First-principles data

Task: estimate the DFT (r2SCAN) result for V6Mo (space group R-3).
Answer: mean Bader basin volume V_Bader of V 12.8 Å3 and mean Bader basin volume V_Bader of Mo 18.3 Å3

Task: estimate the DFT (r2SCAN) result for BaGa4 (space group I4/mmm, tetragonal).
Answer: mean Bader basin volume V_Bader of Ba 26.0 Å3 and mean Bader basin volume V_Bader of Ga 21.4 Å3